amorphous InGaZnO4 of low density (5.53 g/cm³), In atom (bonded to 5 O at 2.04 to 2.23 Å), defect-free, quenched sample 8; r2SCAN (remark: such values missed their lab check, which had only other elements; a learned potential made the glass; the sign means little, as η is near 1); quadrupole coupling C_Q of ¹¹⁵In 248 MHz; field-gradient asymmetry η 0.94